DFT results

Compound & Space group & System & experiment & Functional & Remark & Result \\
\hline
BaLa2ZnTeSe4 & I4/mcm & - & - & r2SCAN+rVV10 & - & mean surface energy of the equilibrium shape 0.67 J/m²; share of the equilibrium shape on its main form of face 29 %; flatness of the equilibrium shape 1.05; elongation of the equilibrium shape 1; sphericity of the equilibrium shape 0.96; formation energy of a 5 nm particle -1.776 eV per atom \\
monoclinic As1 B1 Ge14 Ni16 (210) surface & Pm & spin polarization neglected & - & r²SCAN & - & surface energy 1.36 J/m² \\
tetragonal La1 O8 Tl1 W2 & I$\bar{4}$ & - & - & r²SCAN & - & density 7.51 g/cm³; energy above competing phases 55 meV/atom; cohesive energy 6.24 eV/atom \\
Lu2Zr3C2O4 & P-3m1 & - & - & r²SCAN & - & energy of formation -2.57 eV per atom \\
Sr3Ge2O7 & I4/mmm & (001) surface & - & r²SCAN & - & ionization potential 3.79 eV \\
SiC & P-3m1 & (0001) surface & SiC (hexagonal, P63mc): mean surface energy 3 J/m² & r²SCAN & - & surface energy 3.37 J/m² \\
hexagonal Bi1 La3 N1 & P6$_3$/mmc & - & - & r2SCAN+rVV10 & the magnetic order is undecided & net moment 0.11 μB per atom \\
orthorhombic Ag1 Hf1 O4 Sc1 & Pmc2$_1$ & - & - & r²SCAN & - & density 7.58 g/cm³; energy above competing phases 91 meV/atom; cohesive energy 6.48 eV/atom \\
BaLaCuTe3 & Pnma & - & - & HSE & - & calculated band gap 1.41 eV \\
orthorhombic Ni1 Ru1 & Pmmn & - & - & r²SCAN & the magnetic order is undecided & largest atomic moment 0.34 μB; magnetisation 0.00 T; size of the spin polarisation at Fermi level 0.00 %; lead of parallel spins over the best other order -2 meV per magnetic atom \\
tetragonal Al1 Na1 Si1 (001) surface & P4/nmm & sites: 1 & - & RPA, on RPBE's structures & - & adsorption energy of OH in the RPA -0.17 eV \\
trigonal B4 Be2 La3 & P$\bar{3}$m1 & - & - & r2SCAN+rVV10 & - & density 5.74 g/cm³; energy above competing phases 341 meV/atom; cohesive energy 5.12 eV/atom; states at Fermi level 0.66 per eV per atom \\